First-principles data

Fe3Sr4F14 [P-62m, no. 189]
functional: PBE+U
largest spin moment on one atom: 3.770 μB

Al5InN6 [C2/m]
functional: DFT-LDA
energy of formation: -1.27 eV per atom

MoHf2SnS8 [P3m1, no. 156]
functional: rVV10
density of states within about 0.4 eV of the Fermi level: 0.227 states/eV per atom

NbCu2KSe4 [Ama2, no. 40], at 2 GPa
functional: PW91
theoretical band gap: 1.37 eV